Fr2CsK3Br6 (space group C2/m) / r²SCAN / hole mass (harmonic mean over directions): 1.497 m_e / highest zone-centre vibration of the computed cell: 117.0 cm⁻¹ / energy of mixing from FrKBr2 and CsKBr2 in the R-3m structure: 0.451 meV/atom
YScCu2O2Te2 (space group P4mm) / GGA-PBEsol (remark: doubtful) / hole mass (harmonic mean over directions): 0.427 m_e
Hf2S10Sn3 (space group P-3m1, #164) / r2SCAN+D3(BJ) / hole mass (harmonic mean over directions): 1.027 m_e
MgGa2SeSTe2 (space group P1) / HLE17 (remark: doubtful) / hole mass (harmonic mean over directions): 0.465 m_e
Al2SSe2 (space group Cm, #8) / r²SCAN / hole mass (harmonic mean over directions): 0.863 m_e
Li2PbSe3Sn (space group Cm, #8) / r²SCAN / hole mass (harmonic mean over directions): 0.560 m_e / highest zone-centre vibration of the computed cell: 378.8 cm⁻¹ / energy of mixing from Li2Sn2Se3 and Li2Pb2Se3 in the C2/m structure: -0.982 meV/atom
Br2Cl4HfRb2 (space group I4/mmm, #139) / r²SCAN (remark: doubtful) / hole mass (harmonic mean over directions): 1.425 m_e
CdHg3ZnSe5 (space group Imm2) / SOGGA11 / hole mass (harmonic mean over directions): 0.189 m_e / shear modulus (Hill average): 16.24 GPa / Young's modulus (Hill average): 42.53 GPa / Poisson's ratio (Hill average): 0.310 / longitudinal speed of sound in a polycrystal: 3.043 km/s
N2OTiZr (space group C2/m, #12) / r²SCAN / hole mass (harmonic mean over directions): 0.355 m_e / highest zone-centre vibration of the computed cell: 675.3 cm⁻¹
LaSi2TaO8 (space group I-4m2) / GGA-PBEsol (remark: doubtful) / hole mass (harmonic mean over directions): 1.225 m_e
Al2InP2Sb (space group I-4m2, #119) / r²SCAN / hole mass (harmonic mean over directions): 0.243 m_e
Al2GaN4Sc (space group Pmm2, #25) / r²SCAN (remark: doubtful) / hole mass (harmonic mean over directions): 2.135 m_e